The recoil ejection of C from the surface of bare 4H-SiC(11-20) (kick along the outward normal to the C atom, which has 3 C-Si bonds to the surface and is outermost, 1.07 nm² cell at 0 K, one trajectory after a recoil of 10.97 eV) was studied in r2SCAN molecular dynamics, where its kinetic energy of C along the surface normal at t = 55.41 fs equals 0.48 eV.